Computed values

orthorhombic CuFe2S3 was studied in r²SCAN, where its elastic tensor component C11 equals 113 GPa, its elastic tensor component C12 equals 46.0 GPa, its elastic tensor component C13 equals 48.3 GPa, its elastic tensor component C22 equals 108 GPa, its elastic tensor component C23 equals 55.5 GPa and its elastic tensor component C33 equals 110 GPa.

BaAlGeH [P3m1] was studied in r²SCAN, where its elastic tensor component C11 equals 127 GPa, its elastic tensor component C12 equals 27.6 GPa, its elastic tensor component C13 equals 23.1 GPa, its elastic tensor component C33 equals 72.7 GPa, its elastic tensor component C44 equals 41.8 GPa and its elastic tensor component C14 equals -16.3 GPa.

Ag2HgGeSe2S2 [C2] was studied in r²SCAN+rVV10, where its elastic tensor component C44 equals 14.6 GPa, its elastic tensor component C55 equals 11.6 GPa, its elastic tensor component C66 equals 19.6 GPa, its elastic tensor component C15 equals -4.8 GPa, its elastic tensor component C25 equals -1.2 GPa and its elastic tensor component C35 equals 5.2 GPa.

Within r²SCAN, Ca3IrGa3Ge2 [P-62m] is found to have an elastic tensor component C11 of 110 GPa, an elastic tensor component C12 of 45.1 GPa, an elastic tensor component C13 of 52.7 GPa, an elastic tensor component C33 of 151 GPa and an elastic tensor component C44 of 61.9 GPa.

Within r²SCAN, V2Pd6Au [C2/m] is found to have an elastic tensor component C44 of 104 GPa, an elastic tensor component C55 of 63.9 GPa, an elastic tensor component C66 of 97.8 GPa, an elastic tensor component C15 of 17.9 GPa, an elastic tensor component C25 of 4.3 GPa and an elastic tensor component C35 of -26.2 GPa.

FeAl6 [Cmcm] was studied in r²SCAN, where its elastic tensor component C11 equals 264 GPa, its elastic tensor component C12 equals 51.2 GPa, its elastic tensor component C13 equals 66.4 GPa, its elastic tensor component C22 equals 214 GPa, its elastic tensor component C23 equals 90.4 GPa and its elastic tensor component C33 equals 177 GPa.

Within r²SCAN, norsethite BaMg(CO3)2 [R-3c] is found to have an elastic tensor component C11 of 190 GPa, an elastic tensor component C12 of 72.4 GPa, an elastic tensor component C13 of 48.3 GPa, an elastic tensor component C33 of 74.5 GPa, an elastic tensor component C44 of 13.8 GPa and an elastic tensor component C14 of -7.2 GPa.

Within r²SCAN+U, La2ZnCrO6 [P-1] is found to have an elastic tensor component C11 of 235 GPa, an elastic tensor component C12 of 134 GPa, an elastic tensor component C13 of 135 GPa, an elastic tensor component C22 of 233 GPa, an elastic tensor component C23 of 133 GPa and an elastic tensor component C33 of 273 GPa.